DFT-r2SCAN run on CsCl-type ruthenium monosilicide (space group Pm-3m, #221), Cd replacing Si (Cd_{Si}), sublattice concentration 1/16 finished: cell parameter a = 2.930 Å, average distance from the dopant site to its 8 nearest neighbors = 2.643 Å, atomic volume change ΔΩ/Ω0 = 1.731 %